Computed values

formula; case; theory; remark; result
low-cristobalite SiO2(101) (single-silanol coverage: 4.9 nm⁻²); "band of the O-H stretch of OH bonded to Hf (the 2nd highest in wavenumber of 3 such; one mode per cell) at the reacting site before the step Hf-O-H* + Ti(OMe)4 → Hf-O-Ti(OMe)3* + MeOH (earlier: HfCl4 binds at O-H and loses Cl as HCl, then H2O replaces the grafted group's Cl with OH, releasing HCl (three times)), cell covering 1.6 square nanometres"; r2SCAN+rVV10; such values missed their lab check in r2SCAN+rVV10; "harmonic frequency ω 3852 cm^-1; Morse-estimated fundamental ν01 3667 cm^-1; harmonic frequency of the deuterated isotopologue (D replacing H) 2806 cm^-1"
otherwise H-covered Si(110); band of the umbrella of CH3 bonded to Si (one mode per cell) at the reacting site after the step SiH3CH3(g) → SiH2CH3* + H* (at two bonded surface atoms (bare Ge and bare Ge)), 1.3 nm² cell; PBEsol; the product may have lower forms; harmonic frequency ω 1206 cm^-1
pristine Mo(110) slab; "band of the C-H stretch of CH3 bonded to two Mo and Pt (the 2nd highest in wavenumber of 3 such; one mode per cell) at the reacting site after the step Pt(MeCp)Me3 → Pt(MeCp)Me2* + Me*, cell covering 1.1 square nanometres"; rev-vdW-DF2; "such values missed their lab check in r2SCAN+rVV10; other bonds also changed, which the equation doesn't show; the product may have lower forms"; harmonic frequency ω 2831 cm^-1
β-Si3N4(0001) (NH2: 6.0 nm⁻², NH: 6.0 nm⁻²); "band of the antisymmetric C-H stretch of CH2 bonded to C and N (mixed with the C-H stretch of CH3 bonded to N; 2 modes per cell) at the reacting site after the step N-Hf(NH2)(NEtMe)2* + NH3 → N-Hf(NH2)2(NEtMe)* + HNEtMe (earlier: Hf(NEtMe)4 binds at N-H and loses NEtMe as HNEtMe, then NH3 replaces the grafted group's NEtMe with NH2, releasing HNEtMe), cell covering 1.5 square nanometres"; r2SCAN+rVV10; "such values missed their lab check in r2SCAN+rVV10; the product may have lower forms"; "intensity-weighted average harmonic wavenumber 2905 cm^-1; Morse-estimated fundamental ν01 2767 cm^-1; harmonic frequency of the deuterated isotopologue (D replacing H) 2137 cm^-1"